Calculated properties

| formula | symmetry | functional | result |
|---|---|---|---|
| LaInBi3 | P2_1/m | r²SCAN+rVV10 | electron occupation of the 5d subshell per lanthanum atom 2.1; La 5d-band center vs. E_F (occupied states) -2.35 eV; electron occupation of the 4f subshell per lanthanum atom 0.2; La 4f-band center vs. E_F (occupied states) -1.20 eV; electron occupation of the 5s subshell per indium atom 1.6; In 5s-band center vs. E_F (occupied states) -4.66 eV |
| LiV2O2F3 | Cc | r²SCAN+U | electron m* (∥ c) 1.9 m0; electron effective mass along [010] 18 m0 |